Simulation summary

Task: estimate the DFT-PBE result for the Sb_Se defect in a sheet of PtSe2 (with 7.14% antimony) (remark: doubtful).
Answer: work function 5.40 eV

Q: What does DFT-r2SCAN give for Fe12Pt2SiGe (space group I4/mmm)?
A: The density of states within about 0.4 eV of the Fermi level is 0.691 states/eV per atom, the spin polarisation near the Fermi level is -53.67 % and the largest spin moment on one atom is 2.963 μB.